Calculated properties

- gaseous NiI(NH2), name: amidoiodonickel: r2SCAN-D4//ωB97X-D3(BJ) (remark: not checked against measurements; a ground state's spin is unsure) adiabatic ionization potential with rearrangement of the cation 9.62 eV
- gas-phase dissociation AlHMeCl → AlHMe + Cl: B2GP-PLYP-D3(BJ)//ωB97X-D3(BJ) (remark: not checked against measurements) ΔE_diss(0 K) 5.16 eV
- MgF2(110), reaction Mg* + F* + Hhfac(g) → Mg(hfac)* + HF(g) at a top Mg atom (originally bonded to 5 F), 1.58 nm² supercell: rev-vdW-DF2//r2SCAN+rVV10 (remark: not checked against measurements) ΔE_uptake of the ligand -0.41 eV
- near-interface oxygen vacancy in a-Al2O3/a-SiO2, 2.1 Å into the amorphous Al2O3 from interface 1, total charge +1, reaction: H in the O vacancy → the vacancy + H on a nearby anion: HISS (remark: one path at one site in one model; not checked against measurements) forward activation energy 3.25 eV
- TiSi2 (space group Fddd), solute Ag atoms, chemical-potential range limited by precipitation of the pure elements or by vacancies forming spontaneously, without other compounds as competing phases: r2SCAN meta-GGA (remark: this method missed its lab check) Q (V_Si mechanism, equilibrium, Ti-rich, from the most stable site) 2.07 eV, equilibrium activation energy for diffusion by the Si vacancy mechanism, relative to its most stable site (Si-rich limit) 3.12 eV
- (11-20) 180° domain wall in wurtzite GaN, armchair 180° wall, a-lattice strained biaxially by -3%, ⊥ P_s: r2SCAN+rVV10 (remark: this method missed its lab check) expansion across the domain wall 5 pm
- A-La2O3, Y replacing La (YLa), lowest-energy configuration for each charge state: HSE06 hybrid DFT (remark: the supercell may bias an open shell's anisotropy; not checked against measurements) min eig(P_ij), elastic dipole tensor, q = -1, E_F − E_VBM = 0 (positive for expansion) -3.1 eV, elastic dipole tensor, middle principal component, q = -1, E_F at VBM, positive if the defect expands the lattice -1.5 eV, largest principal value of the elastic dipole tensor in charge state -1 with the Fermi level at the VBM (positive for lattice expansion) -1.1 eV
- NH2/NH-terminated amorphous Si3N4 (4.3 NH2/nm², 4.3 NH/nm²), reaction N-H* + WF6 → N-WF5* + HF, surface cell area 1.16 nm²: HSE06-D3(BJ)//r2SCAN+rVV10 (remark: not checked against measurements; its edge-sharing tetrahedra may be unusually reactive; one patch of a glass that a learned potential made; the slab has a lower form) energy of the adsorbed products relative to the separated reactants -0.71 eV, overall reaction energy, separated reactants to separated products -0.44 eV, by-product desorption energy 0.27 eV
- gaseous Mo(NtBu)2H, name: bis(tert-butylimido)hydridomolybdenum: ωB97X-D3(BJ) Hirshfeld charge on Mo 0.57 e, Hirshfeld charge on each tert-butylimido ligand -0.21 e, q_Hirshfeld(terminal H on central Mo) -0.16 e, Hirshfeld spin on Mo 0.96, Hirshfeld spin population on each tert-butylimido ligand 0.02, integrated spin density on the monoatomic H ligand of the central Mo (Hirshfeld partitioning) 0.01
- amorphous Ta2O5 with 4.7 OH/nm², reaction O-H* + Ru(EtCp)(NC4H4) → O-Ru(EtCp)* + pyrrole (Ru(EtCp)(NC4H4) = (ethylcyclopentadienyl)(pyrrolyl)ruthenium), in-plane cell area 1.27 nm², pressure of the gas 10 Pa: transition-state theory on optB88-vdW//r2SCAN+rVV10 (remark: r2SCAN+rVV10 missed its lab check on sticking probabilities; a lower path may exist; one patch of a glass that a learned potential made; the slab has a lower form) Arrhenius activation energy of the surface reaction starting from the adsorbed state at 250 °C 1.18 eV, log10 k_fwd (k_fwd in s⁻¹, adsorbed reactant) at 250 °C 1.7, log10 of the back-reaction rate constant in s⁻¹ at 250 °C 9.4, log10 of the reactive sticking probability at 250 °C -0.1
- H2NCH2CH2NH2-assisted aqueous reaction Si(OH)3-NHSiH3 + H2O (Si–N cleavage, silicon nitride cluster model), extra explicit waters: 3, etchant: 1 M, mechanism: associative, path: alternative to the lowest found: ωB97M-V/C-PCM//B3LYP-D4 (remark: this method missed its lab check; ωB97M-V's Si-N barriers are far below those from measured etch rates) Gibbs free energy barrier at 25 °C (largest rise from the reactants or any preceding minimum) 73.1 kJ/mol
- isolated neutral K–Hg diatomic system, lowest electronic state found, relative to the separated-atom limit: scalar-relativistic CCSD(T) (remark: not checked against measurements) interatomic potential at 1.6 Å 18.77 eV, interatomic potential at 1.8 Å 10.11 eV, interatomic potential at 2 Å 5.652 eV, interatomic potential at 2.2 Å 3.142 eV, interatomic potential at 2.4 Å 1.730 eV, interatomic potential at 2.6 Å 0.926 eV
- monoclinic Ga2O3, vacancy–C complex (VO–CO), charge -2, at a 4-fold site of O and a 3-fold site of O, C1 symmetry, local vibrational mode: the only one, mainly a stretch of Ga-C: PBEsol at r2SCAN's lattice (remark: its lab check passed, but had no case like this) mode frequency (harmonic) 908 cm⁻¹
- MoSi2(10-11) surface reaction SiHCl* → SiH* + Cl* (hexagonal crystal structure, Si-terminated slab): r2SCAN+rVV10//rev-vdW-DF2 (remark: not checked against measurements) reaction energy with each species adsorbed separately -0.62 eV
- amorphous HfO2 with 6.7 OH per nm², reaction C6H11O* + H* → C6H12O at a full inhibitor layer of 3-hexyne (bound by hexyne + H* → C6H11*; 2.5 per nm²), 1.19 nm² cell: r2SCAN+rVV10 (remark: one patch of a glass that a learned potential made) Bader charge on the reacting Hf atom in the transition state 2.71 e, Bader charge on the reacting H atom in the transition state 0.62 e
- O_i point defect near the interface of a-HfO2 on a-InGaZnO4, 0.5 Å into the amorphous HfO2 from interface 1, bonded to 1 O + 1 Zn at charge +2, bonded to 1 Hf + 1 In + 1 Zn at charge -2: HSE06 hybrid DFT (remark: one site in one model; the glass itself may hold the carrier; includes a wider rearrangement of the stack; the defect moves or rebonds away from this site; not converged with the cell's size; its depth differs with its charge; this method missed its lab check) Fermi level above the amorphous InGaZnO4 VBM at which charge states 0 and -2 have equal formation energy 1.96 eV, conduction band minimum of amorphous InGaZnO4 minus the (0/-2) charge transition level 0.66 eV, Fermi level above the amorphous HfO2 VBM at which charge states 0 and -2 have equal formation energy 1.68 eV, conduction band minimum of amorphous HfO2 minus the (0/-2) charge transition level 3.87 eV
- electron-impact dissociative attachment of CH2FCHF2 gas forming CH2FCHF and F⁻, parent molecule: 1,1,2-trifluoroethane: CCSD(T)//ωB97X-D3(BJ) (remark: not checked against measurements) thermochemical threshold at 0 K 1.73 eV
- the gas-phase dissociative ionization e⁻ + SnMe3(SiH3) → SnMe2(SiH3)⁺ + CH3 + 2 e⁻: ωB97M-V//ωB97X-D3(BJ) (remark: not checked against measurements) thermochemical threshold at 0 K 9.31 eV
- α-cristobalite SiO2(101) with 4.9 single silanols per nm², ordered monolayer of the silanetriol C4H12O3Si (O-H* + R-Si(OH)3 → O-Si(OH)2R* + H2O, R = butyl): rev-vdW-DF2 (remark: not checked against measurements; the silanes aren't cross-linked; a small difference, which magnifies errors) grafting energy per additional molecule between grafting densities of 2.45 and 4.90 nm⁻² (negative = favourable) -0.8 eV
- gas-phase reaction Ni(C5Me5)2 → Ni(C5Me5) + C5Me5: a collision-limit estimate on ωB97M(2)//PBE0-D3(BJ) (remark: not checked against measurements; a ground state's spin is unsure) upper-bound log10 k(p→∞) at 200 °C, with k in s⁻¹ -20.4, upper-bound log10 k(p→∞) at 300 °C, with k in s⁻¹ -13.0, upper-bound log10 k(p→∞) at 400 °C, with k in s⁻¹ -7.8
- gas-phase dissociation MoCl3(PMe3) → MoCl3 + PMe3: B2GP-PLYP-D3(BJ)//ωB97X-D3(BJ) (remark: not checked against measurements; a ground state's spin is unsure) ΔE_diss(0 K) 1.62 eV
- one additional Cl atom incorporated in an amorphous WSi2 matrix, in one cell, at the most stable site, with nearby atoms W 2.36, W 2.40, Si 2.82 Å away, without zero-point energy: r2SCAN meta-GGA (remark: not checked against measurements; a site's energy may be too low, if the glass itself settled; a most stable site has a host atom moved to another place, and a lower one may have been missed; a learned potential made the glass) lowest site solution energy per atom referenced to gaseous Cl2 0.33 eV
- wurtzite GaN with Ca on 6.25% of the cation sites and compensating vacancies on 2.08% of the N sites, fully relaxed, single Ga45Ca3N47 SQS, single domain: DFT (PBEsol) (remark: the same calculation in r2SCAN+rVV10 missed its lab check) piezoelectric charge constant d33 4.4 pm/V, piezoelectric charge constant d31 -2.0 pm/V, piezoelectric charge constant d15 -3.8 pm/V, clamped-film piezoelectric coefficient d33,f along c 3.28 pm/V
- 2×1-reconstructed clean Si(001), reaction Si2H6(g) → Si2H5* + H* (dissociative adsorption; Si2H5 goes to the Ge atom and H to the Si atom) at the two atoms of one dimer (bare Si and bare Ge), 2.36 nm² supercell: transition-state theory on HSE06-D3(BJ)//r2SCAN+rVV10 (remark: r2SCAN+rVV10 missed its lab check on barriers) lg(r/s⁻¹) per free surface site, gas → TS, 1 Torr, 400 °C 4.3, lg(r/s⁻¹) per free surface site, gas → TS, 1 Torr, 600 °C 3.6, lg(r/s⁻¹) per free surface site, gas → TS, 1 Torr, 800 °C 3.2, lg(r/s⁻¹) per free surface site, gas → TS, 1 Torr, 1000 °C 3.0, log10(k/s⁻¹) from the adsorbed state at 400 °C 8.9, log10(k/s⁻¹) from the adsorbed state at 600 °C 9.5
- a-InGaZnO4 obtained at a quenching rate of 3 K ps⁻¹, Ga atom (bonded to 4 O at 1.80 to 1.92 Å), pristine, quenched model 1: r2SCAN meta-GGA (remark: such values missed their lab check; a learned potential made the glass) ⁷¹Ga quadrupolar coupling constant C_Q 19.7 MHz, asymmetry parameter η of the electric field gradient tensor 0.58
- gas-phase reaction CF3I → CF2I + F: CCSD(T)//PBE0-D3(BJ) bond strength as the dissociation enthalpy at T = 298 K 497.7 kJ/mol
- bond cleavage in isolated ZrF(OH)⁻ giving ZrF + OH⁻: ωB97M-V//ωB97X-D3(BJ) (remark: not checked against measurements; a ground state's spin is unsure) E_diss at 0 K 4.57 eV
- Fe (space group Im-3m), C trapped at a vacancy, ferromagnetic, C next to 5 Fe: RPBE smallest ħω of the three localized C modes in a rigid host lattice 48 meV, second-lowest of the three local vibrational mode energies of C (host atoms fixed) 62 meV, highest C vibrational frequency ħω in the rigid-lattice approximation 62 meV
- the first transition state in the aqueous cleavage of the Si-O bond of Si(OH)F2-OSiH3 (a cluster model of SiO2) by water (helped by F⁻), 3 further explicit waters, etchant at 1 mol/L, associative path; at this point: Si-O forms and H transfer: B3LYP-D4/C-PCM Si(central)–O(leaving) bond length 1.623 Å, imaginary-mode frequency ν_i (magnitude) 157 cm⁻¹, bond-forming Si–O distance 2.195 Å, ∠(incoming group···central atom–leaving group) 87 deg
- dissociation of Mo(NH3)F6* into MoF6* and NH3* on Mo/N-terminated β-Mo2N(001): RPBE//rev-vdW-DF2 E_TS − E_IS, with the adsorbed reactant as initial state 0.84 eV
- amorphous InGaZnO_x (In/Ga/Zn molar ratio 1/1/2), Zn atom (bonded to 4 O; 3.17 Å from the defect) at an O vacancy holding one H (charge -1; as H on metal; the missing O was bonded to 2 In and 2 Zn; nearest metals Zn at 1.6 Å, In at 1.9 Å, Zn at 2.3 Å, In at 2.8 Å and Zn at 3.5 Å): r2SCAN meta-GGA (remark: not checked against measurements; a learned potential made the glass; metals trap two of the electrons, and in HSE06 such forms are almost never as stable as charge +1; without the cell's charged background, about 0.2 eV higher per unit of positive charge; with the core hole its sign may differ) Zn 1s BE shift (initial state only) vs. mean Zn BE of the defect-free film 0.34 eV, initial-state chemical shift of the Zn 1s XPS binding energy from the same atom's defect-free value 0.06 eV
- gaseous MoMe6: PBE0-D3(BJ) shortest Mo-C bond in the coordination sphere of the central atom 2.108 Å, longest molybdenum-carbon distance from centre to ligand 2.169 Å, intrinsic atomic orbital charge on the central Mo 1.31 e, q(Mo) of the central atom from Bader analysis 1.82 e